Crystal  Symmetry  Case  Functional  Remark  Result
Li2PbTe2  P-3m1  -  r2SCAN meta-GGA  -  formation energy per atom -0.9 eV per atom
Yb3IrC4  C2/m  -  r2SCAN+rVV10  -  shear modulus G 42 GPa; Young's modulus 110 GPa
orthorhombic Cu2GeTe2S  Imm2  (1 0 0) surface  r2SCAN meta-GGA  -  surface energy 0.3 J m-2
Li2Ta5Ru3Ir3Al2Sn3  C2  (11-1) surface  r2SCAN meta-GGA  may be polar  surface energy 2.2 J m-2
trigonal Bi2Mn(TeO6)(SeO4)2  P-31c  -  r2SCAN+rVV10  -  D_calc 5.88 g/cc; formation energy ΔEcp relative to the most competing phases 40 meV atom⁻¹; cohesive energy per atom 3.97 eV per atom
orthorhombic zirconium titanium silicide (Zr3Ti2Si3)  Pnma  (0 1 0) surface  r2SCAN meta-GGA  -  workfunction 4.0 eV
orthorhombic samarium cobalt germanide (SmCoGe2)  Cmcm  (1 7 0) surface  r2SCAN meta-GGA  -  workfunction 4.1 eV
Sc11Ni8Bi11  C2  -  r2SCAN+rVV10  -  magnetic moment 0.0 μ_B/atom
monoclinic Ba24Th7PaSbS55  Cm  -  HSE06 hybrid DFT  -  calculated band gap 1.7 eV
trigonal SrGe4O9  P321  -  HSE06 hybrid DFT  -  calculated band gap 5.2 eV
monoclinic Na4Pd2Pt2InGa  P2/m  -  r2SCAN meta-GGA  -  magnetic moment 0.0 μ_B/atom
monoclinic LaTiClF6  P21/m  -  r2SCAN meta-GGA  -  energy gain on self-trapping of an excess electron 1.32 eV; self-trapped electron level depth 2.68 eV; self-trapping energy EST of an electron polaron on a metal or metalloid atom 1.32 eV
cubic intermetallic PdInSn  F-43m  (1 1 1) surface  r2SCAN meta-GGA  -  surface energy 0.8 J m-2
TiFeSb  Pnma  (112) surface  r2SCAN meta-GGA  -  surface energy 1.1 J m-2
trigonal intermetallic Mn2FeNi6Ir3  P-3m1  -  r2SCAN meta-GGA  -  largest site-resolved magnetic moment 3.50 Bohr magnetons; μ_0M_s 1.13 T; magnitude of the spin polarisation of the Fermi-level density of states 13 %; energy of the lowest non-ferromagnetic order relative to the ferromagnetic state 57 meV per magnetic atom
triclinic CuGe6Te7  P-1  (0 0 1) surface  r2SCAN+rVV10  -  workfunction 5.0 eV
tetragonal potassium magnesium arsenide (KMgAs)  P4/nmm  (0 0 1) surface  HSE06, as a correction to r2SCAN+rVV10  -  IP_HSE06 2.26 eV; electron affinity χ of the lowest-energy surface calculated with HSE06 -0.03 eV
orthorhombic Co3Ge5Sb2O20  Cmm2  -  r2SCAN+U  -  calculated band gap 0.7 eV
monoclinic K15MgSc2In13SnO32  Cm  -  r2SCAN meta-GGA  -  formation energy per atom -2.0 eV per atom
Ba2HgTe2  P4/nmm  -  r2SCAN meta-GGA  -  formation energy per atom -1.6 eV per atom
orthorhombic niobium tungsten boride (NbWB)  Cmcm  (1 3 0) surface  r2SCAN meta-GGA  -  workfunction 4.1 eV
tetragonal intermetallic Zr3NiCu4  P4/mmm  -  r2SCAN meta-GGA  -  volume 16 Å3/atom
tetragonal RbLa5O5Te3  P4/nmm  -  r2SCAN meta-GGA  -  D_calc 6.13 g/cc; formation energy ΔEcp relative to the most competing phases 41 meV atom⁻¹; cohesive energy per atom 6.00 eV per atom
tetragonal CuBS2  I-42d  -  r2SCAN meta-GGA  -  volume 14 Å3/atom
monoclinic KBaSr2CdAsS3  Pm  -  r2SCAN meta-GGA  -  formation energy per atom -1.8 eV per atom
triclinic ReO2(AsO4)  P-1  (0 0 1) surface  r2SCAN+rVV10  -  semilocal ionization energy 8.84 eV; semilocal EA 5.73 eV
trigonal rubidium aluminum titanium oxide (RbAl9Ti2O18)  P-3m1  -  r2SCAN meta-GGA  -  volume 12 Å3/atom
orthorhombic Sm2GeSb  Cmcm  (1 0 1) surface  r2SCAN meta-GGA  -  surface energy 0.7 J m-2
monoclinic IrSiS  P21/c  -  r2SCAN+rVV10  -  formation energy per atom -0.6 eV per atom
Ca6NiCu5As6  P-62m  (11-22) surface  r2SCAN meta-GGA  on the NiCu2As3 side of (11−22), C next to Ca and Ni, H to Ni  ΔE‡_diss from CH4(g) (r²SCAN) 0.14 eV; r2SCAN CH4* dissociation barrier 0.32 eV; CH4 dissociation TS energy (r2SCAN) 0.14 eV
Ba2CaSnTe4  R-3m  -  r2SCAN meta-GGA  -  bulk modulus 35 GPa
K5In4I9  I4/mmm  -  r2SCAN+rVV10  -  calculated band gap 1.7 eV